At the r²SCAN level, cooperite (platinous sulfide) shows a cohesion energy calculated with SO coupling of 4.56 eV/atom. In experiments on it, the cohesive energy is 921 kJ/mol, or 4.77 eV per atom (heats of formation).
According to r2SCAN+rVV10, TaIrS4 (Pmn21, No. 31) has a cohesion energy calculated with SO coupling of 5.42 eV/atom.
At the r²SCAN level, Y6WO12 (R-3) shows a cohesion energy calculated with SO coupling of 7.11 eV/atom.
According to r²SCAN, ordered LiTa0.5Nb0.5O3 (R3, No. 146) has a cohesion energy calculated with SO coupling of 6.27 eV/atom.
At the r²SCAN level, zinc tungsten oxide (ZnWO4) (P2/c, No. 13) shows a cohesion energy calculated with SO coupling of 5.54 eV/atom.
At the r²SCAN level, AlCrTaO6 (P42nm, No. 102) shows a cohesion energy calculated with SO coupling of 6.32 eV/atom.
At the r2SCAN+rVV10 level, NbIrS4 (Pmn21) shows a cohesion energy calculated with SO coupling of 5.20 eV/atom.
According to r²SCAN, ZnFeIrO6 (P-31c) has a cohesion energy calculated with SO coupling of 4.39 eV/atom.
According to r²SCAN, La2NiIrO6 (P21/c, No. 14) has a cohesion energy calculated with SO coupling of 5.99 eV/atom.
According to r²SCAN, MgHfF6 (Fm-3m, No. 225) has a cohesion energy calculated with SO coupling of 5.62 eV/atom.
At the r²SCAN level, Pt (Fm-3m) shows a cohesion energy calculated with SO coupling of 5.15 eV/atom. In the lab, Pt (Fm-3m) shows a cohesive energy of 5.84 eV per atom (tabulated as surface binding energy, taken equal to cohesive energy).
At the r2SCAN+rVV10 level, TaPNCl7 (P21/c, No. 14) shows a cohesion energy calculated with SO coupling of 3.78 eV/atom.
At the r²SCAN level, Cu3WO6 (Pa-3, No. 205) shows a cohesion energy calculated with SO coupling of 4.98 eV/atom.
According to r²SCAN, La3CrWO6S3 (P63/m, No. 176) has a cohesion energy calculated with SO coupling of 6.28 eV/atom.
According to r²SCAN, skutterudite IrP3 (Im-3) has a cohesion energy calculated with SO coupling of 4.88 eV/atom.
At the r²SCAN level, La2MgPtO6 (P21/c) shows a cohesion energy calculated with SO coupling of 5.92 eV/atom.
At the r²SCAN level, CuTa2(P2O7)3 (P21/c, No. 14) shows a cohesion energy calculated with SO coupling of 5.72 eV/atom.
At the r²SCAN level, pyrochlore LHO shows a cohesion energy calculated with SO coupling of 7.45 eV/atom.